First-principles data

Calculations on Mg on Hf's site next to W on Hf's site in monoclinic HfO2 (P21/c) (charge -2, spin 1, about C1 symmetry, nucleus: W with 7 O at 1.96 to 2.22 Å, part of the defect and with the most spin) with PBEsol on HSE06 geometries (remark: transition-metal guests' couplings missed their lab check; much of the isotropic part may be the PAW potential's error; the PAW potential made test molecules' isotropic parts too large; the orbital term is left out, and may be large; the isotropic part lacks core polarization) yield a ¹⁸³W isotropic hyperfine coupling constant of -106 MHz.